Computed values

Zn4V2O9 [P21] was studied in r²SCAN, where its E_form equals -2.1 eV per atom.
A random solid solution of Cu2CdSnTe3.6S0.4 [I-42m, tetragonal] was studied in r2SCAN+rVV10, where its E_form equals -0.3 eV per atom.
A random solid solution of CuAl(S0.25Se0.75)2 [I-42d, tetragonal] was studied in r²SCAN, where its E_form equals -0.8 eV per atom.
Within r2SCAN+U, BaFe2(SeO3)4 [P2/c, monoclinic] is found to have an E_form of -1.5 eV per atom.